YGa2AlO6 (Cm) | SevenNet-0 (machine-learned potential) | E_f -2.52 eV per atom
cubic ordered Nb₀.₅Ta₀.₅ (Pm-3m) | rSCAN | E_f 0.01 eV per atom
trigonal Hf₂O₈SiW (P3m1) | LAK (remark: doubtful: it includes the strain energy of another functional's geometry) | E_f -2.84 eV per atom
GeTe (F-43m) | PET-OMAD-S (machine-learned potential) | E_f 0.24 eV per atom [lab value: GeTe (R3m): formation enthalpy -7.8 kcal/mol (298 K)]
tetragonal Bi₄CaMn₂Sr (P4mm) | GGA-PBE (remark: not the ground state) | E_f -0.26 eV per atom
trigonal Ni₂PtSi₆ (P-3m1) | revPBE (remark: doubtful: it includes the strain energy of another functional's geometry) | E_f -0.31 eV per atom
hexagonal ordered MoS₁.₅Te₀.₅ (P-6m2), P3m1 ordered phase, 15% dissimilar pairs | PBE+D3(BJ) | E_f -0.77 eV per atom
MoPdGe2 (P21) | GGA-PBE (remark: doubtful: it includes the strain energy of another functional's geometry) | E_f -0.21 eV per atom
NiAs-type TeTi (P6₃/mmc) | r²SCAN (remark: doubtful: it includes the strain energy of another functional's geometry) | E_f -0.69 eV per atom
rhombohedral LiMg (R-3m) | GGA-PBE | E_f -0.04 eV per atom
trigonal C₃NbTa₂ (P-3m1) | r²SCAN (remark: doubtful: it includes the strain energy of another functional's geometry) | E_f -0.73 eV per atom
orthorhombic AgMg₄Ni₃ (Cmmm) | GGA-PBE | E_f -0.14 eV per atom
CuZnO2 (P3m1) | GGA-PBEsol | E_f -0.92 eV per atom
orthorhombic GeO₈SiSn₂ (Imm2) | GGA-PBEsol | E_f -1.95 eV per atom
monoclinic P₂Te₃ (P2₁/c) | PBE+D3(BJ) | E_f 0.19 eV per atom
rhombohedral CGe₄PbSi₄ (R3m) | DFT-LDA | E_f 0.41 eV per atom